When TaPb2CGe2 [I-4m2] is calculated with GAM, the density of states within about 0.2 eV of the Fermi level is 0.561 states/eV per atom.

When BCo₂SiY [No. 107] (keeping the ScCo₂BSi lattice) is calculated with DFT-LDA, the density of states within about 0.2 eV of the Fermi level is 0.370 states/eV per atom.

When Sc6Al2O [Fm-3m] is calculated with TM, the density of states within about 0.2 eV of the Fermi level is 1.038 states/eV per atom.

When η-Hf₃N₂ [No. 166] (at 4.5 GPa) is calculated with rMS-RPBEl, the density of states within about 0.2 eV of the Fermi level is 0.291 states/eV per atom.

When BaAuAs [P-6m2] is calculated with DFT-LDA, the density of states within about 0.2 eV of the Fermi level is 0.267 states/eV per atom and the mean Fermi velocity is 2.620 10⁵ m/s.

We ran MS2 on AlO₂Pd [No. 194] and found that its density of states within about 0.2 eV of the Fermi level is 0.103 states/eV per atom.

We ran mBEEF on ScZr₃ [No. 187] (keeping the YZr₃ lattice) and found that its density of states within about 0.2 eV of the Fermi level is 1.068 states/eV per atom and its mean Fermi velocity is 2.348 10⁵ m/s.

We ran r²SCAN+SOC on MoS₃ [No. 74] (biaxial ε∥ = +1%, (001) plane) and found that its density of states within about 0.2 eV of the Fermi level is 0.647 states/eV per atom, its energy relative to the unstrained cell is 2.128 meV/atom and its mean in-plane stress, positive in tension is 1.850 GPa.

When C₃GeSi₄ [No. 215] is calculated with r²SCAN+D3(BJ) (remark: doubtful: the k-mesh, or the interpolation on it, may be too coarse), the density of states within about 0.2 eV of the Fermi level is 0.109 states/eV per atom.

We ran DFT-LDA on CGe₂Sn [No. 160] (biaxial ε∥ = +1%, (0001) plane) and found that its density of states within about 0.2 eV of the Fermi level is 0.066 states/eV per atom.

When NbPt2 [P6/mmm] (at 12 GPa) is calculated with vdW-DF-cx, the density of states within about 0.2 eV of the Fermi level is 1.150 states/eV per atom and the mean Fermi velocity is 4.372 10⁵ m/s.

When CuPd₂Pt [No. 65] is calculated with MS-PBEl, the density of states within about 0.2 eV of the Fermi level is 0.945 states/eV per atom and the mean Fermi velocity is 3.996 10⁵ m/s.